{"formula": "O6 Ra2 Sc1 U1", "sg": "Fm-3m", "xc": "r2SCAN+U", "magnitude of the U spin magnetic moment with spin-orbit coupling [μB]": 0.84}
{"formula": "C24H24O18Yb2", "sg": "P-1", "xc": "r2SCAN+rVV10", "elastic constant C45 [GPa]": -4.4, "elastic constant C46 [GPa]": 2.4, "elastic constant C56 [GPa]": -1.5}
{"formula": "Ge1 N4 Sr4", "sg": "P2_1/c", "xc": "DFT (r2SCAN)", "bulk modulus B [GPa]": 71}
{"formula": "La4 Pt2 Rh1", "sg": "C2/m", "xc": "DFT (r2SCAN)", "elastic constant C44 [GPa]": 16.6, "elastic constant C55 [GPa]": 9.8, "elastic constant C66 [GPa]": 18.5, "elastic constant C15 [GPa]": 4.7, "elastic constant C25 [GPa]": -2.2, "elastic constant C35 [GPa]": 6.0}